{"compound": "monoclinic Cu₂TeS₃", "space_group": "Cc", "method": "r2SCAN", "ε_s": 15.2}